First-principles data

PET-OMat-S (machine-learned potential) predicts that ZrGe4SiN8 (R3m, No. 160) has a single-crystal elastic constant C44 of 119.5 GPa, a Voigt-Reuss-Hill Poisson ratio ν_VRH of 0.231, a polycrystalline P-wave velocity of 7.919 km s⁻¹, a S-wave velocity of the polycrystalline material of 4.684 km s⁻¹ and a θD from the mean sound velocity of 702.1 K.
PET-MAD-S 1.6 (machine-learned potential) predicts that BaB2SiO6 (R-3, No. 148) has a single-crystal elastic constant C44 of 32.72 GPa, a Voigt-Reuss-Hill Poisson ratio ν_VRH of 0.308, a polycrystalline P-wave velocity of 6.888 km s⁻¹, a S-wave velocity of the polycrystalline material of 3.628 km s⁻¹ and a θD from the mean sound velocity of 542.6 K.
PET-OMAD-S (machine-learned potential) gives YRuAl (P-6m2, No. 187) a single-crystal elastic constant C44 of 45.61 GPa, a Voigt-Reuss-Hill Poisson ratio ν_VRH of 0.343, a polycrystalline P-wave velocity of 4.955 km s⁻¹, a S-wave velocity of the polycrystalline material of 2.425 km s⁻¹ and a θD from the mean sound velocity of 303.2 K.
PET-OMat-S (machine-learned potential) predicts that ZnAl2SnAs4 (I-42m, No. 121) has a single-crystal elastic constant C44 of 47.38 GPa, a Voigt-Reuss-Hill Poisson ratio ν_VRH of 0.243, a polycrystalline P-wave velocity of 4.902 km s⁻¹, a S-wave velocity of the polycrystalline material of 2.854 km s⁻¹ and a θD from the mean sound velocity of 323.0 K.
PET-OMat-S (machine-learned potential) predicts that Ca2LaSc (P4mm) has a single-crystal elastic constant C44 of 17.82 GPa, a Voigt-Reuss-Hill Poisson ratio ν_VRH of 0.271, a polycrystalline P-wave velocity of 3.581 km s⁻¹, a S-wave velocity of the polycrystalline material of 2.006 km s⁻¹ and a θD from the mean sound velocity of 201.1 K.
PBEsol gives Sr2Ca2P2S (I4/mmm, No. 139) a single-crystal elastic constant C44 of -33.61 GPa.
MACE-MPA-0 (machine-learned potential) gives Mn4Pd3Ni (P4/mmm) a single-crystal elastic constant C44 of 93.36 GPa, a Voigt-Reuss-Hill Poisson ratio ν_VRH of 0.354, a polycrystalline P-wave velocity of 5.051 km s⁻¹, a S-wave velocity of the polycrystalline material of 2.399 km s⁻¹ and a θD from the mean sound velocity of 329.1 K.
SevenNet-0 (machine-learned potential) predicts that Li2Zn2PSb (R3m, No. 160) has a single-crystal elastic constant C44 of 17.84 GPa, a Voigt-Reuss-Hill Poisson ratio ν_VRH of 0.323, a polycrystalline P-wave velocity of 3.799 km s⁻¹, a S-wave velocity of the polycrystalline material of 1.944 km s⁻¹ and a θD from the mean sound velocity of 243.1 K.
PET-OMat-S (machine-learned potential) predicts that Ba2HgP2 (I4/mmm, No. 139) has a single-crystal elastic constant C44 of 1.93 GPa and a Voigt-Reuss-Hill Poisson ratio ν_VRH of 0.338.
PET-MAD-S 1.6 (machine-learned potential) gives BaCaAg2P2 (P-3m1, No. 164) a single-crystal elastic constant C44 of 32.04 GPa, a Voigt-Reuss-Hill Poisson ratio ν_VRH of 0.251, a polycrystalline P-wave velocity of 4.428 km s⁻¹, a S-wave velocity of the polycrystalline material of 2.553 km s⁻¹ and a θD from the mean sound velocity of 295.2 K.
PET-OMAD-S (machine-learned potential) gives HfPtPdAu (I-4m2) a single-crystal elastic constant C44 of 104.2 GPa, a Voigt-Reuss-Hill Poisson ratio ν_VRH of 0.321, a polycrystalline P-wave velocity of 4.205 km s⁻¹, a S-wave velocity of the polycrystalline material of 2.161 km s⁻¹ and a θD from the mean sound velocity of 284.4 K.
PET-OMat-S (machine-learned potential) predicts that ordered In0.8Ga0.2P (I-4, No. 82) has a single-crystal elastic constant C44 of 45.15 GPa, a Voigt-Reuss-Hill Poisson ratio ν_VRH of 0.266, a Vickers hardness (empirical model) of 5.148 GPa, a polycrystalline P-wave velocity of 4.871 km s⁻¹, a S-wave velocity of the polycrystalline material of 2.751 km s⁻¹ and a θD from the mean sound velocity of 310.7 K.